compound; space group; system; measured; method; remark; calculated minimum vertical band gap [eV]
(11-20)-oriented ordered GaP0.2As0.8 surface; No. 160; 8.1 Å film; bulk GaP0.2As0.8 (alloy, F-43m): band gap = 1.65 eV (300 K, direct, electroreflectance); r2SCAN meta-GGA; -; 1.631
ordered Ga0.8Al0.2P; -; slab model of the (100) surface, about 9 Å thick ({310} on the underlying cubic axes); -; PBE0@PBE; -; 2.667
(11-20)-oriented Sc2O3 surface; No. 160; 10.2 Å film; bulk Sc2O3 (Ia-3): band gap = 6.0 eV (approximate); HSE06 hybrid DFT; -; 4.865
alpha-ThSiO4; -; -; -; HSEsol; -; 6.914
(11-20)-oriented GeSi2C2Sn surface; No. 156; 3.5 Å film; -; DFT (PBEsol); -; 0.928
(100)-oriented AlAgLi2N2 surface; No. 31; 4.8 Å film; -; HSE06@PBE; doubtful: the cells may differ in a second way, such as a distortion that only some of them made, so their differences needn't come from the stated change; 1.783
(110)-oriented PtSnS4 surface; No. 74; 10.2 Å film; -; SCAN; -; 0.835
NbInP2Br2; No. 6; nanosheet, 2 layers; -; r2SCAN meta-GGA; -; 0.763